Simulation summary

1. Ge-I, $\mathrm{As_{Ge}}$-$\mathrm{As_{Ge}}$ associate, at the measured lattice, charge 0, atom: As with 3 Ge at 2.42 Å, part of the defect: r2SCAN ground-state q$_{Bader}$(As) -0.40 e